r2SCAN meta-GGA predicts that orthorhombic HfGe(010) surface (space group Cmcm) (slab thickness = 10.0 Å) has a WF of 3.78 eV.

HSE03 predicts that tetragonal La₅SnTe₄(100) surface (space group I4/m) (slab thickness = 10.2 Å) has a WF of 2.83 eV.

r2SCAN meta-GGA gives the (010) surface of CoPt2Ni3 (space group Cm) (7.9 Å film) a WF of 4.66 eV.

DFT (PBEsol) gives trigonal MgRh₃In₂(10-10) surface (space group P-3m1) (slab thickness = 11.6 Å) a WF of 4.40 eV.

HISS predicts that the (11-20) surface of Ti2AlC (space group R3m) (4.5 Å film) has a WF of 3.50 eV.

DFT (PBEsol) gives cubic TiTaMoCo(110) surface (space group F-43m) (slab thickness = 6.5 Å) a WF of 4.61 eV.

BEEF-vdW predicts that a (010)-oriented film of Ta₂NbAsP₂ (approximately 15 Å in thickness, {10-10}-oriented with respect to the parent hexagonal axes) has a WF of 4.41 eV.

r2SCAN meta-GGA gives tetragonal Rh₄Pt(101) surface (space group I4/m) (slab thickness = 9.7 Å) a WF of 4.70 eV.

HISS gives tetragonal Y₂RhAl₄Ge₂(100) surface (space group I4/mmm) (slab thickness = 4.2 Å) a WF of 3.88 eV.

r2SCAN+rVV10 predicts that rhombohedral ordered Hf₀.₅Zr₀.₂₅Ti₀.₂₅N(11-20) surface (space group R-3m) (slab thickness = 4.7 Å) has a WF of 3.44 eV.

r2SCAN meta-GGA predicts that a (11-20)-oriented film of SrMgZn₂Ge₂ (slab thickness of about 9 Å, indexed in the ordered cell, Zn atoms nearest the surface replaced with Cd) (remark: doubtful) has a WF of 3.36 eV.

r2SCAN+SOC predicts that orthorhombic Sc₂Pt₄AlSi(010) surface (space group Amm2) (slab thickness = 8.8 Å) has a WF of 4.12 eV.